{"compound": "α-cristobalite SiO2(101) with 4.9 single silanols per nm²", "system": "band of the Si-O stretch of O bonded to Hf and Si (mixed with the Hf-O stretch of O bonded to Hf and Si; one mode per cell) at the reacting site before the step O-HfCl3* + O → O-HfOCl2* + Cl (earlier: HfCl4 binds at O-H and loses Cl as HCl), 1.6 nm² cell", "method": "rev-vdW-DF2", "remark": "not checked against measurements", "infrared intensity (per cell, field normal to the surface) [km/mol]": 360}